Simulation summary

formula; case; method; surface formation energy of the most stable termination of the (101) facet at the upper limit of the lanthanum chemical potential [J m⁻²]
Nd2CuO4-type La2O4Pd; face: (1 0 1), rich: La; DFT (r2SCAN); 0.60